Computed values

HSE06 run on YCo₂BSi (space group I4mm, no. 107) finished: electronic DOS in a window of about ±0.2 eV centered on the Fermi energy = 0.291 states/eV per atom, polycrystalline shear modulus in the Voigt-Reuss-Hill approximation = 119.1 GPa, isotropic Young's modulus in the Voigt–Reuss–Hill (VRH) scheme = 280.5 GPa, single-crystal elastic constant C11 = 357.6 GPa, single-crystal elastic constant C12 = 90.23 GPa, single-crystal elastic constant C13 = 89.35 GPa
BLYP run on FeBi₂ (space group Pnnm, no. 58) finished: electronic DOS in a window of about ±0.2 eV centered on the Fermi energy = 0.817 states/eV per atom, near-E_F spin polarization = -40.49 %, highest spin magnetic moment among all atomic sites = 1.755 μB
SOGGA run on AuGeAs (space group P3m1, no. 156) finished: electronic DOS in a window of about ±0.2 eV centered on the Fermi energy = 0.384 states/eV per atom, Fermi-surface average of v_F = 10.78 10⁵ m/s
optB88-vdW run on ordered Zr₀.₅Ti₀.₅B₂ (space group Immm, no. 71) finished: electronic DOS in a window of about ±0.2 eV centered on the Fermi energy = 0.122 states/eV per atom
HSE06 run on PtCo2Cu3 (space group P-6m2) finished: electronic DOS in a window of about ±0.2 eV centered on the Fermi energy = 0.318 states/eV per atom, near-E_F spin polarization = -20.57 %, highest spin magnetic moment among all atomic sites = 2.163 μB
LDA run on MnNi3Ga2 (space group P-3m1), +1.5% biaxial strain in the (0001) plane, other dimensions held finished: electronic DOS in a window of about ±0.2 eV centered on the Fermi energy = 0.618 states/eV per atom, near-E_F spin polarization = -26.17 %, highest spin magnetic moment among all atomic sites = 3.418 μB
LDA run on TiNbAu (space group P4/nmm, no. 129) finished: electronic DOS in a window of about ±0.2 eV centered on the Fermi energy = 0.907 states/eV per atom
HSE06 run on CdNi₂Ga (space group P4/mmm, no. 123), at the lattice parameters of MgNi₂Ga finished: electronic DOS in a window of about ±0.2 eV centered on the Fermi energy = 0.377 states/eV per atom, Fermi-surface average of v_F = 7.358 10⁵ m/s
TASK run on MgPd5 (space group Cmmm), at 3 GPa finished: electronic DOS in a window of about ±0.2 eV centered on the Fermi energy = 0.904 states/eV per atom
LDA run on Au4Al (space group Cmmm) finished: electronic DOS in a window of about ±0.2 eV centered on the Fermi energy = 0.294 states/eV per atom
HSE06 run on Rb₂In₂PbSn (space group P4mm, no. 99), [001]–[110] shear strain: +3.6% (remark: doubtful) finished: electronic DOS in a window of about ±0.2 eV centered on the Fermi energy = 0.162 states/eV per atom
r2SCAN run on V5Pt (space group C2/m), on the lattice of Ta5Pt finished: electronic DOS in a window of about ±0.2 eV centered on the Fermi energy = 1.077 states/eV per atom
WC run on W₄Cu (space group I4/m, no. 87) (remark: doubtful: the average over energy may be far from the value at the Fermi level itself, and can even change the other way) finished: electronic DOS in a window of about ±0.2 eV centered on the Fermi energy = 0.724 states/eV per atom
LDA run on FePt₂Ni (space group P4/mmm, no. 123) finished: electronic DOS in a window of about ±0.2 eV centered on the Fermi energy = 1.075 states/eV per atom, Fermi-surface average of v_F = 2.756 10⁵ m/s, near-E_F spin polarization = -56.49 %, highest spin magnetic moment among all atomic sites = 2.901 μB
rev-vdW-DF2 run on Ba₂CoAuN (space group P4/mmm, no. 123) finished: electronic DOS in a window of about ±0.2 eV centered on the Fermi energy = 0.481 states/eV per atom
r2SCAN+D3(BJ)-ATM run on CaAg₄P₂ (space group Cmmm, no. 65) finished: electronic DOS in a window of about ±0.2 eV centered on the Fermi energy = 0.238 states/eV per atom
optB86b-vdW run on ScPdCuGe₂ (space group I4̄m2, no. 119), (001) plane strained biaxially by -3.6%, remaining dimensions unchanged finished: electronic DOS in a window of about ±0.2 eV centered on the Fermi energy = 0.367 states/eV per atom, strain-induced change in total energy = 35.48 meV per atom, mean in-plane stress (negative in compression) = -10.29 GPa
MS1 run on CuTiF6 (space group Fm-3m) finished: electronic DOS in a window of about ±0.2 eV centered on the Fermi energy = 0.469 states/eV per atom, near-E_F spin polarization = -100 %, highest spin magnetic moment among all atomic sites = 0.834 μB
optB86b-vdW run on CrIr₃ (space group Pm3̄m, no. 221), +1% [111] uniaxial strain finished: electronic DOS in a window of about ±0.2 eV centered on the Fermi energy = 0.743 states/eV per atom, Fermi-surface average of v_F = 5.469 10⁵ m/s, near-E_F spin polarization = 41.75 %, highest spin magnetic moment among all atomic sites = 1.686 μB, strain-induced change in total energy = 2.653 meV per atom, axial stress under uniaxial loading (tensile positive) = 6.276 GPa
LDA run on Co₂N (dicobalt nitride) (space group Pnnm, no. 58), (001) biaxial strain, ε = +1.6% finished: electronic DOS in a window of about ±0.2 eV centered on the Fermi energy = 0.857 states/eV per atom, strain-induced change in total energy = 5.375 meV per atom, mean in-plane stress (negative in compression) = 6.379 GPa
HSE12s run on LaLu2Cu (space group P4mm) finished: electronic DOS in a window of about ±0.2 eV centered on the Fermi energy = 1.205 states/eV per atom, Fermi-surface average of v_F = 2.451 10⁵ m/s
PBEsol run on In₃Zn (space group Pm3̄m, no. 221) (remark: doubtful) finished: electronic DOS in a window of about ±0.2 eV centered on the Fermi energy = 0.402 states/eV per atom, Fermi-surface average of v_F = 14.80 10⁵ m/s
HISS run on ordered ZrIn₀.₅Al₀.₅ (space group P4/mmm, no. 123), (100) biaxial strain, ε = +1% finished: electronic DOS in a window of about ±0.2 eV centered on the Fermi energy = 0.472 states/eV per atom, Fermi-surface average of v_F = 5.573 10⁵ m/s, strain-induced change in total energy = 3.276 meV per atom, mean in-plane stress (negative in compression) = 2.434 GPa
HSE06 run on Pd₂AgZn (space group Fm3̄m, no. 225), external pressure of 12 GPa finished: electronic DOS in a window of about ±0.2 eV centered on the Fermi energy = 0.121 states/eV per atom
r2SCAN run on Ti₂NbV₂Fe (space group C2/m, no. 12) (remark: doubtful: the average over energy may be far from the value at the Fermi level itself, and can even change the other way) finished: electronic DOS in a window of about ±0.2 eV centered on the Fermi energy = 0.791 states/eV per atom
r2SCAN+rVV10+SOC run on ordered Al₀.₅In₀.₅Sc (space group Cmcm, no. 63) finished: electronic DOS in a window of about ±0.2 eV centered on the Fermi energy = 0.499 states/eV per atom
LDA run on YMnF₆ (space group Fm3̄m, no. 225) finished: electronic DOS in a window of about ±0.2 eV centered on the Fermi energy = 0.482 states/eV per atom, near-E_F spin polarization = 100 %, highest spin magnetic moment among all atomic sites = 3.568 μB
r2SCAN+SOC run on LaZnInGa2 (space group Imm2), on the lattice of LaAuInGa2 finished: electronic DOS in a window of about ±0.2 eV centered on the Fermi energy = 0.269 states/eV per atom
r2SCAN+rVV10 run on Sn₂BiSbSe₅ (space group R3m, no. 160) finished: electronic DOS in a window of about ±0.2 eV centered on the Fermi energy = 0.087 states/eV per atom
AM05 run on HfTiN2 (space group P-3m1) finished: electronic DOS in a window of about ±0.2 eV centered on the Fermi energy = 0.319 states/eV per atom
r2SCAN+SOC run on Ag₃Cu₂In (space group P6̄m2, no. 187) finished: electronic DOS in a window of about ±0.2 eV centered on the Fermi energy = 0.227 states/eV per atom
r2SCAN+SOC run on Ga₃AlAsN₃ (space group Pm, no. 6) finished: electronic DOS in a window of about ±0.2 eV centered on the Fermi energy = 0.067 states/eV per atom